Computed values

Calculations on the gas-phase reaction LaCp2Br → LaCp2 + Br with a collision-limit estimate on CCSD(T)//PBE0-D3(BJ) (remark: not checked against measurements; a large T1 diagnostic) yield an upper-limit estimate of log10(k_∞ / s⁻¹) at T = 200 °C of -35.2, an upper-limit estimate of log10(k_∞ / s⁻¹) at T = 300 °C of -26.1 and an upper-limit estimate of log10(k_∞ / s⁻¹) at T = 400 °C of -19.7.
Calculations on the gas-phase reaction Cu(nacnac)(CNMe) → Cu(nacnac) + CNMe (CNMe: methyl isocyanide, nacnac: N,N'-dimethyl-2,4-pentanediiminato) with a collision-limit estimate on r2SCAN-D4//PBE0-D3(BJ) (remark: not checked against measurements) yield an upper-limit estimate of log10(k_∞ / s⁻¹) at T = 200 °C of -2.3 and an upper-limit estimate of log10(k_∞ / s⁻¹) at T = 300 °C of 1.2.
Calculations on the gas-phase reaction Zr(OMe)3(SMe) → Zr(OMe)3 + SMe with a collision-limit estimate on ωB97M(2)//PBE0-D3(BJ) (remark: not checked against measurements) yield an upper-limit estimate of log10(k_∞ / s⁻¹) at T = 400 °C of -8.4.
Calculations on the gas-phase reaction Ti(hmds)(OMe)3 → Ti(OMe)3 + hmds (hmds: bis(trimethylsilyl)amido) with a collision-limit estimate on CCSD(T)//PBE0-D3(BJ) (remark: not checked against measurements) yield an upper-limit estimate of log10(k_∞ / s⁻¹) at T = 200 °C of -21.2, an upper-limit estimate of log10(k_∞ / s⁻¹) at T = 300 °C of -13.6 and an upper-limit estimate of log10(k_∞ / s⁻¹) at T = 400 °C of -8.3.
With a collision-limit estimate on r2SCAN-D4//PBE0-D3(BJ), we obtain for the gas-phase reaction Cu(hfac)(PH3) → Cu(hfac) + PH3 (hfac: hexafluoroacetylacetonato) (remark: not checked against measurements) an upper-limit estimate of log10(k_∞ / s⁻¹) at T = 200 °C of -2.2, an upper-limit estimate of log10(k_∞ / s⁻¹) at T = 300 °C of 1.2 and an upper-limit estimate of log10(k_∞ / s⁻¹) at T = 400 °C of 3.5.
With a collision-limit estimate on r2SCAN-D4//PBE0-D3(BJ), we obtain for the gas-phase reaction Cr(CO)5(NCMe) → Cr(CO)4(NCMe) + CO (NCMe: acetonitrile) (remark: not checked against measurements) an upper-limit estimate of log10(k_∞ / s⁻¹) at T = 200 °C of 0.1, an upper-limit estimate of log10(k_∞ / s⁻¹) at T = 300 °C of 3.3 and an upper-limit estimate of log10(k_∞ / s⁻¹) at T = 400 °C of 5.6.
Calculations on the gas-phase reaction In(C5Me5) → In + C5Me5 with a collision-limit estimate on r2SCAN-D4//PBE0-D3(BJ) (remark: not checked against measurements; spin-orbit coupling is treated only roughly) yield an upper-limit estimate of log10(k_∞ / s⁻¹) at T = 200 °C of -12.0, an upper-limit estimate of log10(k_∞ / s⁻¹) at T = 300 °C of -7.0 and an upper-limit estimate of log10(k_∞ / s⁻¹) at T = 400 °C of -3.5.
With a collision-limit estimate on r2SCAN-D4//PBE0-D3(BJ), we obtain for the gas-phase reaction LaCp2(NMe2) → LaCp2 + NMe2 (remark: not checked against measurements) an upper-limit estimate of log10(k_∞ / s⁻¹) at T = 200 °C of -14.7, an upper-limit estimate of log10(k_∞ / s⁻¹) at T = 300 °C of -8.6 and an upper-limit estimate of log10(k_∞ / s⁻¹) at T = 400 °C of -4.4.